Simulation summary

We ran MACE-MPA-0 (machine-learned potential) on MnS (manganese monosulfide) (R-3m) (+0.8% axial strain in the [0001] direction) and found that its elastic strain energy is 0.245 meV/atom and its σ (uniaxial, tension positive) is 0.578 GPa.
We ran PBE on the cobalt zirconium phosphide CoZrP2 (P4/nmm) (+3% axial strain in the [001] direction) (remark: without LO-TO splitting) and found that its highest-frequency Γ mode without LO–TO splitting is 380 1/cm.
We ran r2SCAN on the barium lead hafnium oxide BaPbHf2O6 (P4/mmm) (-0.8% (001) biaxial strain) and found that its conduction-band effective mass is 0.66 m_e.
When ordered Mg0.5Cd0.5S0.5Te0.5 (P3m1) (+2% (0001) biaxial strain) is calculated with PET-OMAD-S (machine-learned potential), the elastic strain energy is 4.809 meV/atom and the ⟨σ_∥⟩ (tension positive) is 1.319 GPa.
When the tungsten iridium oxide WIr3O8 (C2/m) (+0.75% (100) biaxial strain) is calculated with PBEsol, the lattice parameter a is 9.022 Å, the b-axis length is 6.318 Å, the c-axis length is 4.552 Å, the density ρ is 11.37 g/cc, the mean NN distance is 1.962 Å and the minimum distance from O to its nearest neighbors is 1.950 Å.
We ran PBE on Sc4N3F3 (C2) and found that its theoretical band gap is 1.91 eV.
When ordered Cd0.5Hg0.5BeS2 (P3m1) is calculated with PET-OMat-S (machine-learned potential), the mean atomic volume is 20.0 Å^3/atom.
When the titanium nickel aluminum antimonide Ti10NiAl4Sb (I422) is calculated with PBE, the mean atomic volume is 16.8 Å^3/atom.
We ran PBE+D3 on ordered MgS0.875Se0.125 (P3m1) (remark: doubtful: it includes the strain energy of another functional's geometry) and found that its E_form is -1.47 eV/atom.
When NbW3C4 (Imm2) (+3% biaxial strain in the (100) plane, other dimensions held) is calculated with PBE, the mean NN distance is 2.251 Å, the minimum distance from C to its nearest neighbors is 2.234 Å and the first-shell C bond distance (max.) is 2.312 Å.
When the zirconium molybdenum nitride Zr2MoN3 (P-3m1) is calculated with PET-OMat-S (machine-learned potential), the E_form is -1.27 eV/atom.
When the yttrium platinum antimonide YPt2Sb2 (I4/mmm) is calculated with PET-OMat-S (machine-learned potential), the E_form is -0.57 eV/atom.